DFT results

Formula & Space group & Functional & Result \\
\hline
InGeSbS & P3m1 & r2SCAN+D3(BJ) & minimum optical phonon frequency ω$_{min}$ at the Γ point (imaginary modes negative) 43.75 1/cm \\
Au$_{3}$Pd & I4/mmm, no. 139 & PET-OMat-S (machine-learned potential) & E − E(Pmm2) -30.70 meV atom⁻¹ \\
Au5Ag & P2/m & PBEsol & average DOS within approximately ±0.4 eV of the Fermi level 0.293 states/eV per atom \\
AgPtTi$_{4}$ & P4/mmm, no. 123 & HSE06 & minimum optical phonon frequency ω$_{min}$ at the Γ point (imaginary modes negative) 86.54 1/cm \\